Calculated properties

r2SCAN gives Cu5ZnSi [Cmcm] a n(Cu 3d) per atom summed over filled states of 9.8, an E_F-referenced center of mass of the occupied Cu 3d partial DOS of -3.51 eV, a n(Zn 3d) per atom summed over filled states of 10, an E_F-referenced center of mass of the occupied Zn 3d partial DOS of -7.77 eV, a n(Si 3p) per atom summed over filled states of 3.6 and an E_F-referenced center of mass of the occupied Si 3p partial DOS of -4.41 eV.
r2SCAN+rVV10 gives the cesium rubidium neptunium sulfide CsRbNpS3 [C2/c] a n(Cs 5p) per atom summed over filled states of 6.0, an occupied Cs 5p band center relative to the valence band maximum of -8.32 eV, a n(Rb 4p) per atom summed over filled states of 6.0, an occupied Rb 4p band center relative to the valence band maximum of -10.47 eV, a n(Np 6d) per atom summed over filled states of 2.4 and a n(Np 5f) per atom summed over filled states of 3.9.
r2SCAN+rVV10 gives CsPbTmBr6 [P312] a n(Cs 5p) per atom summed over filled states of 6.0, an occupied Cs 5p band center relative to the valence band maximum of -6.71 eV, a n(Pb 6s) per atom summed over filled states of 2.0, an occupied Pb 6s band center relative to the valence band maximum of -6.08 eV, a n(Pb 6p) per atom summed over filled states of 1.3 and a n(Tm 5d) per atom summed over filled states of 1.7.
r2SCAN gives TiNaSbO5 [C2/c] a n(O 2p) per atom summed over filled states of 5.0 and an occupied O 2p band center relative to the valence band maximum of -2.03 eV.